Simulation summary

HSE06 on r²SCAN geometries predicts that an O atom (bonded to 2 In, 1 Ga and 1 Zn; 3.56 Å from the defect) at an O vacancy (charge +2; the missing O was bonded to 2 In and 2 Zn; nearest metals In at 2.4 Å, Zn at 2.7 Å, In at 2.8 Å, Zn at 3.2 Å and In at 3.6 Å) in amorphous 2:1:2 indium-gallium-zinc oxide (remark: such values missed their lab check; a learned potential made the glass; includes a lasting rearrangement of the glass) has an oxygen-17 quadrupolar coupling C_Q of 1.85 MHz. scalar-relativistic ωB97M-V gives an isolated neutral Mo–Xe atom pair (lowest electronic state found, head-on collision, by centre-of-mass energy) (remark: not checked against measurements) a r_min at 1000 eV of 0.713 angstrom and a r_min at 3000 eV of 0.511 angstrom. r²SCAN+rVV10 gives Cr in an interstitial position in zinc-blende InP [F-43m, no. 216] a Bader charge on Cr for defect charge state q = +2 of 0.93 e and a Bader charge on Cr for defect charge state q = +1 of 0.78 e. optB88-vdW//rev-vdW-DF2 gives the reaction PF2* → PF* + F* on Si-terminated NiSi2(111) (remark: the same calculation in rev-vdW-DF2 missed its lab check) a forward barrier E_a,fwd, referenced to the adsorbed reactant of 0.70 eV. r²SCAN predicts that an O atom (bonded to 1 Ga and 2 Zn; 3.96 Å from the defect) at an O vacancy holding one H (charge +1; as H on metal; the missing O was bonded to 1 In, 1 Ga and 2 Zn; nearest metals In at 2.0 Å, Zn at 2.3 Å, Zn at 2.4 Å, Ga at 2.7 Å and Zn at 3.5 Å) in amorphous In-Ga-Zn oxide (In:Ga:Zn = 1:1:2) (remark: not checked against measurements; a learned potential made the glass; includes a lasting rearrangement of the glass; without the cell's charged background, about 0.2 eV higher per unit of positive charge; with the core hole its sign may differ) has an initial-state O 1s core-level shift (CLS) from the mean O binding energy in the defect-free film of -0.50 eV and an initial-state chemical shift of the O 1s XPS binding energy from the same atom's defect-free value of -0.08 eV. B2GP-PLYP-D3(BJ)//ωB97X-D3(BJ) gives the gas-phase electron–TaO2Cl collision process yielding the TaO2⁺ fragment ion, a neutral Cl atom and 2 free electrons (remark: not checked against measurements) a thermochemical threshold E_th(0 K) of 13.12 eV. ωB97M-V//r²SCAN+rVV10 predicts that the ligand transfer F* + Hhfac → hfac* + HF, which hands hfac to a top In atom (originally bonded to 6 F) on (01-12) surface of InF3 (1.17 nm² cell) (remark: r2SCAN+rVV10 missed its lab check on barriers) has a reaction barrier with respect to the adsorbed reactant of 0.39 eV, an E_TS − E_separated reactants of -0.44 eV and a barrier for the reverse step, starting from the adsorbed products of 0.26 eV. RPBE//rev-vdW-DF2 predicts that CH3NH* ⟶ CH2NH* + H* at the Si-terminated (011) facet of IrSi (lattice constants b < a < c) has a forward barrier E_a,fwd, referenced to the adsorbed reactant of 0.93 eV. ωB97X-D3(BJ) predicts that the protonolysis reaction ZrCl4(g) + CH3OH(g) → Zr(CH3O)Cl3(g) + HCl(g) has a new Zr–O bond length in the first product of 1.87 angstrom, a BO_Mayer(Zr–O) of the new bond in product 1 of 1.06, a Zr Hirshfeld charge (first product) of 0.69 e, a r_H–Cl (new bond in product 2) of 1.28 angstrom and a Mayer's bond order for the new hydrogen-chlorine bond in the second-listed product of 0.99. r²SCAN + transition-state theory with r²SCAN vibrations predicts that trigonal Al3 Pt2 [P-3m1, no. 164] (0.2 at.% excess Al) (remark: this method missed its lab check on diffusion in compounds; a lower path may exist) has an E_a of Al net-transport diffusivity (not tracer) at 300 °C, ⊥ c of 1.94 eV, a log10 D of Al (D in cm²/s, net transport, not tracer) at 100 °C, perpendicular to the c axis of -28.6, a log10 D of Al (D in cm²/s, net transport, not tracer) at 300 °C, perpendicular to the c axis of -19.5, a log10 D of Al (D in cm²/s, net transport, not tracer) at 400 °C, perpendicular to the c axis of -17.0, a basal-plane Arrhenius prefactor of the net-transport diffusivity of Al, not tracer of 0.004 cm²/s and an activation volume of the non-tracer, net-transport diffusivity of Al within the ab plane of -0.54 atomic volumes. ωB97X-D3(BJ) predicts that gaseous Mo(CO)4(PH3)⁺ (doublet, cation of: tetracarbonyl(phosphine)molybdenum) has a zero-point energy of 1.646 eV. dielectric-dependent range-separated hybrid r²SCAN predicts that W on Mo's site beside an adatom of H in free-standing monolayer 2H-MoS2 (remark: such values missed their lab check) has a (+/0) donor level above the valence band of 1.49 eV, a donor ionization energy (+/0) of 1.27 eV, an ε(+1/0) − E_vac of -5.17 eV, an acceptor ionization energy (0/-) of 2.39 eV, a (0/-) acceptor level below the conduction band of 0.37 eV and an ε(0/-1) − E_vac of -4.27 eV. ωB97M-V//ωB97X-D3(BJ) gives the gas-phase dissociative electron attachment e⁻ + PhOMe → OPh⁻ + CH3 (parent molecule: anisole) (remark: not checked against measurements) a thermochemical threshold E_th(0 K) of 0.53 eV. rev-vdW-DF2 predicts that acac loss from adsorbed SiH2OC(CH3)(CHC(CH3)(O)), giving acac* + SiH2*, on Co/Si-terminated CoSi(100) (acac: acetylacetonate) (remark: not checked against measurements) has a reaction energy relative to isolated adsorbed species, without coadsorbate interactions of 0.63 eV. r²SCAN+rVV10 predicts that antipolar Pbca-Hf0.5Zr0.5O2 with 6.25% of the host cations replaced by lanthanum and 1.56% of the oxygen sites left vacant to compensate (clamped to the polar phase's (001) plane at -1% biaxial strain, in its own lowest orientation, one quasi-random Hf15Zr15La2O63 cell) has an ECN of O of 3.4 and a mean bond length around O of 2.138 angstrom. PW6B95-D3(BJ)//ωB97X-D3(BJ) gives the C6H5NH2···Si(OCH3)(OSiH3)3 reactant complex on the gas-phase pathway to Si(OH)(OSiH3)3 + C6H5NHCH3 (singlet; second reactant: a molecular model of a methoxy group; surface modeled: silica) (remark: not checked against measurements) a relative enthalpy ΔH at 298 K (isolated reactants taken as zero) of -35.6 kJ/mol.